First-principles data

Q: What does DFT (r2SCAN) give for a Zn atom (bonded to 4 O at 1.93 to 2.00 Å) in amorphous ternary oxide containing gallium and zinc in a mole ratio of 1 to 2 (pristine structure from quench run 5) (remark: such values missed their lab check; a learned potential made the glass)?
A: The nuclear quadrupole coupling constant C_Q of ⁶⁷Zn is -11.0 MHz and the quadrupolar asymmetry is 0.41.

Q: What does TASK on r²SCAN geometries give for F-43m SiGe containing 3.7×10²⁰ cm⁻³ of O_Si defects (1.56% of Si sites) (alloy with chemical order, periodic uncharged dopants, r2SCAN-optimized lattice of the undoped material, site-symmetry group 3m, spin-orbit effects ignored) (remark: not checked against measurements; another form is close in energy, and other methods may prefer it; one dopant per cell can't show mixed charge states)?
A: The free carriers per dopant in the host bands is 0.00.

Task: estimate the r²SCAN on r²SCAN+rVV10 geometries result for an unsupported (10-10) slab of corundum-type α-Ga2O3 (space group R-3c) containing 10 cation layers (orientation given for a 5.0 × 5.0 × 13.4 Å bulk cell, each surface carrying 7 adsorbed H2O per 67 Å²) (remark: not checked against measurements; some molecules are loosely bound and turn easily; sensitive to the arrangement of H).
Answer: absolute difference in E_vac between the top and bottom surfaces 0.79 eV

Q: What does DFT-PBEsol give for the band of the bend of OH bonded to Si (mixed with the Si-O stretch of O bonded to Hf and Si; Si-O stretch of OH bonded to Si; the higher in wavenumber of 2 such; one mode per cell) at the reacting site after the step O-H* + (O)2Hf(C5H5)(NMe2)* → (O)3Hf(C5H5)* + HNMe2 (earlier: HfCp(NMe2)3 binds at O-H and loses NMe2 as HNMe2, then the grafted group loses NMe2 as HNMe2 to another O-H) on amorphous SiO2 with 4.1 OH per nm² (1.5 nm² cell) (remark: not checked against measurements; one small patch, and a learned potential made the glass; the product may have lower forms)?
A: The IR band intensity per simulation cell (electric field along the surface normal) is 270 km/mol.